{"formula": "bare (100) face of TiN", "case": "reaction Ru(EtCp)(NC4H4) → C11H12NRu* + H* (by C-H scission, on the surface's metal atoms; Ru(EtCp)(NC4H4) = (ethylcyclopentadienyl)(pyrrolyl)ruthenium) at a full inhibitor layer of acetylacetone (enol) (bound by Hacac → C5H7O2* + ½ H2; 3.4 per nm²), 1.78 nm² slab cell, gas phase at 10 Pa", "xc": "transition-state theory on r²SCAN+rVV10", "remark": "not checked against measurements; from a constrained structure, not a true saddle; with estimated vibrations", "log10 of the reaction probability per impingement at T = 250 °C": -44.8}
{"formula": "amorphous SiO2 with 4.1 OH per nm²", "case": "reaction C8H18O3P* + H2O → OctPO3H2 + OH* at a full inhibitor layer of octylphosphonic acid (bound by OctPO3H2 + OH* → PC8H18O3* + H2O; 4.1 per nm²), 1.45 nm² cell, gas at 10 Pa", "xc": "transition-state theory on ωB97M-V//r²SCAN+rVV10", "remark": "r2SCAN+rVV10 missed its lab check on layers' densities and losses; a higher saddle may lie on the way; no saddle was found; one patch of a glass that a learned potential made; the reference surface relaxed to a lower form; the slab has a lower form", "log10 of the reaction probability per impingement at T = 250 °C": -7.2}